Simulation summary

m-zirconium dioxide, F–Cl complex (F_{O}–Cl_{O}), charge +2, on the O site with 3 Zr at 2.05 to 2.16 Å, atom: Zr with 5 O at 2.01 to 2.27 Å, 1 F at 2.43 Å and 1 Cl at 2.44 Å, 2.4 Å from the defect | r²SCAN | Zr Bader charge q (ground state): 2.60 e | Δq_Bader(Zr) relative to the pristine bulk: -0.06 e